Calculated properties

Q: What does r²SCAN give for the (11-21) surface of SrAu4Zn6 (space group P-6m2)?
A: The surface energy is 0.93 J/m².

Q: What does r²SCAN give for the (301) Zr4NiCu surface (space group I422, No. 97) (no spin)?
A: The surface energy is 1.94 J/m².

Task: estimate the r²SCAN result for the (0001) SrZn2As2 surface (space group P-3m1, No. 164).
Answer: surface energy 0.51 J/m²

Q: What does r²SCAN give for the (0001) MAX-phase Ti2GaC surface?
A: The surface energy is 2.27 J/m².

Task: estimate the r²SCAN result for the (001) SnIrTe surface (space group P2_1/c, No. 14).
Answer: surface energy 0.92 J/m²

Q: What does r2SCAN+rVV10 give for the (011) LaI2Br surface (space group Cmcm, No. 63) (remark: perhaps lowered by a distortion)?
A: The surface energy is 0.23 J/m².

Q: What does r²SCAN give for the (211) SmRh surface (space group Pm-3m, No. 221)?
A: The surface energy is 1.23 J/m².

Task: estimate the r²SCAN result for the (10-1) BaSr3Zr4O12 surface (space group Pm, No. 6).
Answer: surface energy 1.21 J/m²

Q: What does r2SCAN+rVV10 give for the (102) NaZn2InTe4 surface (space group I-42m, No. 121) (remark: perhaps lowered by a distortion)?
A: The surface energy is 0.34 J/m².

Q: What does r²SCAN give for the (111) MgZrGa2 surface (space group P4/mmm, No. 123)?
A: The surface energy is 1.23 J/m².

Task: estimate the r2SCAN+rVV10 result for the (0001) Ca3(BO3)P surface (space group P6_3/mmc, No. 194) (remark: may be polar).
Answer: surface energy 1.29 J/m²

Task: estimate the r²SCAN result for the (112) Ga2SnTe surface (space group P-4m2, No. 115).
Answer: surface energy 0.47 J/m²

Q: What does r²SCAN give for the (102) Ga4SnSb2Se surface (space group I-4, No. 82)?
A: The surface energy is 0.52 J/m².

Task: estimate the r2SCAN+rVV10 result for the (010) wurtz-stannite Ag2CdGeS4 surface.
Answer: surface energy 0.33 J/m²

Task: estimate the r²SCAN result for the (110) surface of MgNb2O6 (space group Pbcn).
Answer: surface energy 1.12 J/m²

Task: estimate the r²SCAN result for the (110) CaGe6N8 surface (space group Imm2, No. 44).
Answer: surface energy 1.36 J/m²

Task: estimate the r2SCAN+rVV10 result for the (21-30) HfSe surface (space group P-6m2, No. 187).
Answer: surface energy 1.91 J/m²

Task: estimate the r²SCAN result for the (100) Pr2Cu7Al3 surface (space group P2/m, No. 10).
Answer: surface energy 1.53 J/m²

Task: estimate the r²SCAN result for the (100) RhCu8 surface (space group I4/mmm, No. 139).
Answer: surface energy 1.83 J/m²

Q: What does r2SCAN+rVV10 give for the (001) Ba4CuGa3 surface (space group Pmm2, No. 25)?
A: The surface energy is 0.44 J/m².

Q: What does GGA-PBEsol give for the (101) SrCoGa4 surface (space group Pmma, No. 51) (no spin)?
A: The surface energy is 1.17 J/m².

Task: estimate the r²SCAN result for the (110) surface of VCoSb (space group F-43m).
Answer: surface energy 1.24 J/m²

Task: estimate the r²SCAN result for the (10-11) Zr2BSb surface (space group P6_3/mmc, No. 194).
Answer: surface energy 1.62 J/m²

Q: What does r²SCAN give for the (211) L21 Ru2FeSi surface?
A: The surface energy is 2.78 J/m².